DFT results

AuSbTe2 (Cmmm); HSE06; ΔHf -0.01 eV/atom
Lu2SbO2 (I4/mmm); SOGGA; ΔHf -2.67 eV/atom
La4NiPdSn8 (Cm); MACE-MPA-0 (machine-learned potential); ΔHf -0.72 eV/atom
Sn3MoSe2Te6 (P3m1); PBEsol (remark: doubtful: it includes the strain energy of another functional's geometry); ΔHf -0.04 eV/atom
GeS3 (P21/m); r2SCAN+rVV10; ΔHf -0.15 eV/atom
Hg2Pt2Ga (Immm); PET-MAD-S 1.6 (machine-learned potential); ΔHf -0.25 eV/atom
CoPt3Ni2Ti3 (Imm2); HSE06 (remark: doubtful: it includes the strain energy of another functional's geometry); ΔHf -0.06 eV/atom
Ba3CoC4 (C2/m); HSE06; ΔHf 0.06 eV/atom
MoPt2Se3Te3 (P3m1); rev-vdW-DF2; ΔHf -0.24 eV/atom
SiZrGe2O8 (P-42m); HSE06 (remark: doubtful: it includes the strain energy of another functional's geometry); ΔHf -2.30 eV/atom
KAg3ZnC6N6 (P312); HSE06; ΔHf 0.19 eV/atom
GaTaO4 (Immm); r2SCAN; ΔHf -2.62 eV/atom
Hf2Ni12Si7 (P-3); PBEsol; ΔHf -0.70 eV/atom
CuInSn (P4mm); PET-OMAD-S (machine-learned potential); ΔHf 0.10 eV/atom
CaPbSeS (P4mm); HSE06; ΔHf -1.41 eV/atom
HfWMn4 (F-43m); PBEsol; ΔHf -0.16 eV/atom
NaSn2As2 (R-3m); LDA (remark: doubtful: it includes the strain energy of another functional's geometry); ΔHf -0.26 eV/atom
W3VMn8 (P3m1); r2SCAN; ΔHf 0.21 eV/atom
Rb3TaS4 (I-43m); PBEsol; ΔHf -1.23 eV/atom
TiW4 (I4/m); HSE06 (remark: doubtful: it includes the strain energy of another functional's geometry); ΔHf -0.05 eV/atom
CoCu6Al7 (P2/m); MACE-MPA-0 (machine-learned potential); ΔHf -0.24 eV/atom
Cr2Fe2PtNi3 (I4mm); PBEsol; ΔHf -0.05 eV/atom
Hf4TaNbSe6Te6 (P1); HSE06 (remark: doubtful: it includes the strain energy of another functional's geometry); ΔHf -1.02 eV/atom
BiSnPS6 (R3); LAK (remark: doubtful: it includes the strain energy of another functional's geometry); ΔHf -0.18 eV/atom
C6Cl4S4 (P21/c); mBEEF (remark: doubtful: it includes the strain energy of another functional's geometry); ΔHf 0.10 eV/atom
Ba5Cd (C2/m); HSE06; ΔHf -0.08 eV/atom
MgNi2Al (P4/mmm); r2SCAN; ΔHf -0.41 eV/atom
LiAgHgTaTe4 (P222); GAM (remark: doubtful: it includes the strain energy of another functional's geometry); ΔHf -0.08 eV/atom
Y2Ag2ZrTiS8 (C2/m); r2SCAN; ΔHf -1.61 eV/atom
UO2H2 (R-3m); r2SCAN (remark: doubtful: it includes the strain energy of another functional's geometry); ΔHf -1.62 eV/atom
GaTlBi2 (Ama2); r2SCAN (remark: doubtful: it includes the strain energy of another functional's geometry); ΔHf 0.09 eV/atom
Mg2HgZnS4 (R3m), 10% unlike-species pairs, R3m ordering; LDA (remark: doubtful: it includes the strain energy of another functional's geometry); ΔHf -1.05 eV/atom